transition-state theory on optB88-vdW//r2SCAN+rVV10 predicts that SiH2I2 adsorbed on a full inhibitor layer of (dimethylamino)trimethylsilane (bound by SiMe3(NMe2) + H* → SiC3H9* + C2H7N; 2.8 per nm²), less one molecule per cell, on a-SiO<sub>2</sub> slab with 4.1 surface OH per nm² (1.45 nm² supercell) (remark: not checked against measurements; one patch of a glass that a learned potential made; the slab has a lower form; with estimated vibrations) has a log10(k<sub>des</sub>/s⁻¹) for molecular desorption at 250 °C of 11.7 and a log10(k<sub>des</sub>/s⁻¹) for molecular desorption at 400 °C of 12.9.